First-principles data

r2SCAN gives orthorhombic Sc2FeCo2 in Immm, #71 a net magnetization of 0.00 Bohr magnetons per atom. r2SCAN+U predicts that monoclinic Ca2CoTeO6 in P21/c, #14 has a band gap pressure coefficient of 20.8 meV/GPa, a computed change in band gap per unit volumetric strain of -3.06 eV, a computed volume deformation potential of the minimum direct band gap of -3.06 eV, a d(log moment)/d(log volume) of 0.02 and an incompressibility K of 147 GPa. r2SCAN + SOC predicts that Y2ZrCo2 in P4/mbm has a magnetocrystalline anisotropy constant of 0.23 MJ/m³ and a magnetocrystalline energy of 0.074 meV per magnetic atom. HSE06 predicts that GaAlSe3 in Cc has a computed band gap Eg of 2.51 eV. r2SCAN predicts that Chevrel-phase AgMo6Se8 has a N(EF) of 0.68 per eV per atom. r2SCAN gives orthorhombic La3SbN2 in Pmmn, #59 a Pugh's ratio B/G of 2.24, a longitudinal speed of sound of 4.16 km s⁻¹, a S-wave velocity VS of 2.20 km s⁻¹, a mean sound speed of 2.46 km s⁻¹, a characteristic Debye temperature Θ of 252 K and a minimum lattice thermal conductivity κ_min of 0.56 W m⁻¹ K⁻¹. r2SCAN gives orthorhombic CaNi2Ge in Pmmn, #59 an imaginary part of the interband dielectric function at 3 eV of 8.9 and an imaginary part of the interband dielectric function at 5 eV of 6.5. r2SCAN+rVV10 predicts that Sr3Ir2Sb3 in Cmcm has an unscreened intraband plasma energy of 2.98 eV, a smallest eigenvalue of the unscreened plasma frequency tensor of 1.85 eV, a lowest plasmon energy ħω_pl of 13.44 eV, a solar absorptance at zero transmittance of 54 %, a daylight transmission at 10 nm thickness of 42 % and a spectral width of the hyperbolic regime of 0.00 eV. r2SCAN gives orthorhombic CaTi2SnO6 in Amm2, #38 a stiffness coefficient c11 of 208 GPa, a stiffness coefficient c12 of 100 GPa, a stiffness coefficient c13 of 75.5 GPa, a stiffness coefficient c22 of 226 GPa, a stiffness coefficient c23 of 56.2 GPa and a stiffness coefficient c33 of 85.4 GPa. r2SCAN gives orthorhombic NdCo3P2 in Pmmn, #59 a 5d-projected electron count per Nd site in the occupied bands of 2.6, an EF-referenced center of mass of the occupied Nd 5d partial DOS of -3.13 eV, a 3d-projected electron count per Co site in the occupied bands of 7.9, an EF-referenced center of mass of the occupied Co 3d partial DOS of -2.08 eV, a 3p-projected electron count per P site in the occupied bands of 3.7 and an EF-referenced center of mass of the occupied P 3p partial DOS of -4.83 eV. r2SCAN+U gives monoclinic lead cobalt tungstate in C2/m, #12 a net magnetization of 0.00 Bohr magnetons per atom. r2SCAN predicts that rhombohedral barium calcium tungstate in R-3, #148 has a density-of-states mass of conduction electrons of 2.2 m_e, an effective density of states in the conduction band at 300 K of 8.5e+19 cm⁻³, an energy separation to the next conduction band of 0.86 eV, an effective mass of holes of 3.2 m_e, a density-of-states mass md* for holes of 12 m_e and an effective DOS Nv (T = 300 K) of 1.1e+21 cm⁻³. r2SCAN+U predicts that trigonal LiPbVCl6 in P312, #149 has a mh* (ab plane) of 6.5 m_e and a hole mass parallel to the c-axis of 14 m_e. r2SCAN+U shifted to the HSE06 gap gives TiGeMoO6 in P-31c a computed optical absorption onset relative to Eg of 0.31 eV, an optical absorption edge at 10 μm⁻¹ (direct transitions only) of 2.91 eV, an absorption coefficient at 589 nm from direct transitions of 1.7 per μm and a maximum theoretical PV efficiency for a 0.5-micrometer-thick absorber (direct absorption only) of 15.9 %. r2SCAN predicts that tetragonal Ti4RuRh3 in P4/mmm, #123 has a principal component of the electric field gradient at the ruthenium site of -0.90 ×10²¹ V/m², an EFG asymmetry parameter η at the Ru site of 0.00, a magnitude of CQ(Ru) of 9.99 MHz and a highest ν_NQR(Ru) of 3.00 MHz. r2SCAN+rVV10 gives monoclinic MgSc2Br6 in C2/m, #12 an E_form of -1.75 eV/atom.